Computed values

Compound & Symmetry & System & Functional & Remark & E_f [eV] \\
\hline
GeBi2Sb2Te7 & P3m1 & neutral Te-on-Bi antisite (site 2 of 2), 36-atom cell, from the pure elements & LDA & - & 1.1 \\
AlBN₂ & P3m1 & neutral B antisite on the N site (BN) (next to 1 Al and 3 B), relative to the pure elements, supercell of 36 atoms & LDA & doubtful: it includes the strain energy of another functional's geometry & 5.3 \\
Zn₅SSe₃Te & Imm2 & neutral vacancy on the Se sublattice (VSe) (site 2 of 3), relative to the pure elements, supercell of 30 atoms & r²SCAN+SOC & doubtful: it includes the strain energy of another functional's geometry & 4.0 \\
AuPt & P4/mmm & neutral vacancy on the Pt sublattice (VPt), 32-atom cell, Pt-rich growth conditions & PBEsol & - & 0.7 \\
Al₄CuRu & P4/mmm & neutral B interstitial (Bᵢ), relative to the pure elements, supercell of 24 atoms & PBEsol & - & 0.2 \\
Al₂Ga₂As₃Sb & R3m & neutral vacancy on the As sublattice (VAs) (site 3 of 3), relative to the pure elements, supercell of 32 atoms & r²SCAN & doubtful: it includes the strain energy of another functional's geometry & 3.6 \\
SiGe & Cm & neutral vacancy on the Ge sublattice (VGe) (next to 2 Ge and 2 Si), 30-atom cell, Ge-rich growth conditions & PBEsol & - & 3.2 \\
NbRuO₄ & Cmmm & neutral vacancy on the O sublattice (VO) (next to 1 Nb and 2 Ru), relative to the pure elements, supercell of 24 atoms & MACE-MPA-0 (machine-learned potential) & - & 3.7 \\
CoPt3Si4 & Pm & neutral Pt vacancy (site 2 of 3), 32-atom cell, from the pure elements & r²SCAN+rVV10 & doubtful: it includes the strain energy of another functional's geometry & 2.7 \\
LiMg2Pt & Fm-3m & neutral Pt vacancy, 32-atom cell, from the pure elements & PET-OMAD-S (machine-learned potential) & - & 2.8 \\
TaSiC2 & P63mc & neutral Si interstitial, 32-atom cell, from the pure elements & PBEsol & - & 2.1 \\
Pb3CdTe4 & R-3m & neutral Te interstitial, 32-atom cell, from the pure elements & PET-OMat-S (machine-learned potential) & - & 1.7 \\
AuAgO & Cmme & neutral vacancy on the Ag sublattice (VAg), relative to the pure elements, supercell of 24 atoms & PBE & doubtful: it includes the strain energy of another functional's geometry & 0.3 \\
TaHfSi & Pnma & neutral vacancy on the Si sublattice (VSi), relative to the pure elements, supercell of 24 atoms & SevenNet-0 (machine-learned potential) & - & 3.5 \\
AlInO₃ & R3c & neutral F interstitial (Fᵢ), relative to the pure elements, supercell of 40 atoms & SevenNet-0 (machine-learned potential) & - & 0.8 \\
AlGaN₂ & P3m1 & neutral interstitial Ga (Gaᵢ), relative to the pure elements, supercell of 48 atoms & LDA & doubtful: it includes the strain energy of another functional's geometry & 7.6 \\
CuNaAs & P6₃/mmc & neutral vacancy on the As sublattice (VAs), relative to the pure elements, supercell of 24 atoms & PBE+D3(BJ) & - & 1.9 \\
Sn3SiO8 & Cmmm & neutral O interstitial, 24-atom cell, from the pure elements & MACE-MPA-0 (machine-learned potential) & - & 2.2 \\
ScIn2AlN4 & Cmmm & neutral N vacancy (next to 1 Al, 4 In and 1 Sc), 32-atom cell, from the pure elements & MACE-MPA-0 (machine-learned potential) & - & 1.7 \\
HfTe5 & Cmcm & neutral Hf vacancy, 36-atom cell, Te-rich & rev-vdW-DF2 & doubtful: it includes the strain energy of another functional's geometry & 1.6 \\
Zr5Al2C3 & R-3m & neutral Al vacancy, 30-atom cell, from the pure elements & PBE & doubtful: it includes the strain energy of another functional's geometry & 2.5 \\
W4S7Te & P3m1 & neutral S vacancy (site 3 of 7), 36-atom cell, from the pure elements & r²SCAN+D3(BJ) & - & 3.7 \\
CdNiLu₄ & F4̄3m & neutral vacancy on the Cd sublattice (VCd), relative to the pure elements, supercell of 24 atoms & SevenNet-l3i5+D3(BJ) (machine-learned potential) & - & 1.6 \\
SnGe & F4̄3m & neutral Sn antisite on the Ge site (SnGe), 32-atom cell, Sn-rich growth conditions & PBE & - & 0.1 \\